Calculated properties

Crystal, Space group, Method, Density [g cm⁻³], Energy above the lowest-energy combination of other phases [meV atom⁻¹], Atomization energy per atom [eV/atom]
CuPt-ordered GaAlAs2, R3m, r2SCAN+rVV10, 4.52, 3, 3.75